{"compound": "the reaction RuCl4* → RuCl3* + Cl* on Al-terminated RuAl(100) precovered with 16.7 H per nm²", "system": "1.07 nm² cell", "method": "optB88-vdW//rev-vdW-DF2", "remark": "the same calculation in rev-vdW-DF2 missed its lab check on clean surfaces' barriers; the layer rearranges into a higher form than its reference, and a lower one may exist", "transition-state destabilization relative to the clean surface, both energies referenced to the gas (positive = less stable) [eV]": 0.11}
{"compound": "reaction Ir(MeCp)(cod)* + O* → Ir(cyclo[CCH2CH2CHCHCH2CH2CH])(MeCp)* + OH* on Ir(111) precovered with 5.0 O per nm²", "system": "1.61 nm² cell, cod: 1,5-cyclooctadiene", "method": "r²SCAN+rVV10//rev-vdW-DF2", "remark": "the same calculation in rev-vdW-DF2 missed its lab check on clean surfaces' barriers; the clean surface's cell may differ in width", "transition-state destabilization relative to the clean surface, both energies referenced to the gas (positive = less stable) [eV]": -0.02}
{"compound": "SiHCl3(a) → SiHCl2(a) + Cl(a) on Si-terminated t-WSi2(112) predosed to a coverage of 14.5 F atoms/nm²", "system": "A = 1.24 nm²", "method": "optB88-vdW//rev-vdW-DF2", "remark": "the same calculation in rev-vdW-DF2 missed its lab check on clean surfaces' barriers; the layer has a lower arrangement that the search missed; the surface itself rearranges; counts from the reactant's rearranged layer; the top may be too high, as its layer is in a higher form than the reactant's; may include a further rebuilding of the surface; only an estimate, as no saddle converged; it binds differently on the clean surface", "transition-state destabilization relative to the clean surface, both energies referenced to the gas (positive = less stable) [eV]": 1.55}
{"compound": "the reaction MoH2(EtCp)2* + O* → MoH2(cyclo[C(CH2CH2)CHCHCHCH])(EtCp)* + OH* on Mo(110) precovered with 9.1 O per nm²", "system": "1.75 nm² cell", "method": "r²SCAN+rVV10//rev-vdW-DF2", "remark": "the same calculation in rev-vdW-DF2 missed its lab check on clean surfaces' barriers; the clean surface's cell may differ in width", "transition-state destabilization relative to the clean surface, both energies referenced to the gas (positive = less stable) [eV]": 1.93}
{"compound": "reaction Rh(C2H4)2(acac)* → Rh(CH3C(O)CHC(CH2)O)(C2H4)2* + H* on Rh(111) precovered with 1.3 acac per nm²", "system": "1.57 nm² cell, acac: acetylacetonate", "method": "RPBE//rev-vdW-DF2", "transition-state destabilization relative to the clean surface, both energies referenced to the gas (positive = less stable) [eV]": 0.67}
{"compound": "the reaction SiH4* → SiH3* + H* on Ni/Si-terminated NiSi(111) precovered with 8.6 CO per nm²", "system": "1.16 nm² cell", "method": "optB88-vdW//rev-vdW-DF2", "remark": "the same calculation in rev-vdW-DF2 missed its lab check on clean surfaces' barriers; the surface itself rearranges; the layer rearranges into a higher form than its reference, and a lower one may exist; the barrier may be too low, as DFT didn't follow the whole path; the clean surface's value is doubtful; it binds differently on the clean surface", "transition-state destabilization relative to the clean surface, both energies referenced to the gas (positive = less stable) [eV]": 1.03}
{"compound": "reaction Ru(cymene)(chd)* + O* → Ru(cyclo[C(C(CH3)2)CHCHC(CH3)CHCH])(chd)* + OH* on Ru(0001) precovered with 7.5 O per nm²", "system": "1.59 nm² cell, chd: 1,3-cyclohexadiene, cymene: p-cymene", "method": "RPBE//rev-vdW-DF2", "remark": "it binds differently on the clean surface; the clean surface's cell may differ in width", "transition-state destabilization relative to the clean surface, both energies referenced to the gas (positive = less stable) [eV]": -0.87}
{"compound": "reaction AlH3(N(CH3)3)* → AlH2(N(CH3)3)* + H* on Al-terminated θ-CuAl2(001) precovered with 1.1 iPr-amd per nm²", "system": "1.83 nm² cell, iPr-amd: N,N'-diisopropylacetamidinate", "method": "r²SCAN+rVV10//rev-vdW-DF2", "remark": "the same calculation in rev-vdW-DF2 missed its lab check on clean surfaces' barriers; the saddle is mainly another motion than the bond's breaking; the clean surface's cell may differ in width", "transition-state destabilization relative to the clean surface, both energies referenced to the gas (positive = less stable) [eV]": 0.37}
{"compound": "SiH2I2* → SiHI2* + H* over Si-terminated TaSi2(10-12) in the presence of 7.9 CH3O per nm²", "system": "A = 1.53 nm²", "method": "RPBE//rev-vdW-DF2", "remark": "the layer has a lower arrangement that the search missed; the surface itself rearranges; counts from the reactant's rearranged layer; the top may be too high, as its layer is in a higher form than the reactant's; the search may have missed a lower arrangement of the layer; may include a further rebuilding of the surface; it binds differently on the clean surface; the clean surface's value is doubtful", "transition-state destabilization relative to the clean surface, both energies referenced to the gas (positive = less stable) [eV]": 3.03}